Computed values

InGaZnO4 in the amorphous phase, In atom (neighbours O at 2.14, 2.17, 2.18, 2.18, 2.19 and 2.29 Å; nearest metal In at 3.22 Å; 3.72 Å from the defect) at interstitial H (charge 0; as H on metal; nearest metals Zn at 1.9 Å, In at 2.7 Å, Ga at 2.9 Å, Ga at 3.2 Å and In at 3.2 Å) / HSE06 on r2SCAN geometries (remark: a learned potential made the glass; the structure isn't a minimum in HSE06; this form is never the stable one in HSE06) / N_s↑ − N_s↓ in the atom's PAW sphere: -0.001 electrons / p-orbital spin population in the atom's PAW sphere: -0.001 electrons / d-orbital spin population in the atom's PAW sphere: 0.001 electrons